interstitial O in amorphous InGaZnO4 of low density (5.53 g/cm³), at a site where it rests at charge 0 as a peroxide ion, with O bonded to In at 2.29 Å, In at 2.29 Å, and O bonded to In at 2.12 Å, In at 2.22 Å, In at 2.31 Å by HSE06 (remark: a learned potential made the glass; not checked against measurements, and a related check on crystals missed; one site in one model) → (-2/0) transition level above the valence band 1.15 eV
reaction Ti(HN(CH3)2)(N(CH3)2)2Cp(NH)* → Ti(N(CH3)2)2Cp(NH)* + HN(CH3)2* on N/Ti-terminated TiN(100) by rev-vdW-DF2 (remark: this method missed its lab check; the barrier may be far too high, as the path may not begin at the reactant's lowest pose) → E$_{TS}$ − E$_{IS}$, with the adsorbed reactant as initial state 1.36 eV
amorphous In-Zn oxide (In:Zn = 2:1), In atom (neighbours O at 2.10, 2.12, 2.16, 2.18 and 2.41 Å; nearest metal In at 3.27 Å; 3.98 Å from the defect) at an O vacancy (charge +1; the missing O was bonded to 4 In; nearest metals In at 1.7 Å, In at 2.4 Å, In at 2.5 Å, In at 2.8 Å and Zn at 3.6 Å) by r²SCAN (remark: not checked against measurements; a learned potential made the glass; it may ionize in a larger cell; this method's Ga and In couplings were 30 to 70% too small in two measured radicals; the isotropic part lacks core polarization; this form is never the stable one in HSE06) → A$_{iso}$(¹¹⁵In) 127 MHz, smallest-magnitude principal value of the ¹¹⁵In hyperfine tensor 121 MHz, A$_{mid}$(¹¹⁵In) (hyperfine principal value of intermediate magnitude) 122 MHz, ¹¹⁵In hyperfine coupling tensor principal component (largest in magnitude) 136 MHz
amorphous In-Ga-Zn-O (In:Ga:Zn = 2:1:1), O atom (bonded to 1 In, 1 Ga and 1 Zn; 2.69 Å from the defect) at an O vacancy (charge 0; the missing O was bonded to 1 In and 2 Ga; nearest metals In at 1.5 Å, Ga at 1.7 Å, Ga at 2.8 Å, Zn at 3.2 Å and Zn at 3.3 Å) by r²SCAN (remark: not checked against measurements; a learned potential made the glass; with the core hole its sign may differ) → O 1s binding energy shift in the initial-state approximation, relative to the O mean in the pristine film -0.29 eV, initial-state chemical shift of the O 1s XPS binding energy from the same atom's defect-free value -0.03 eV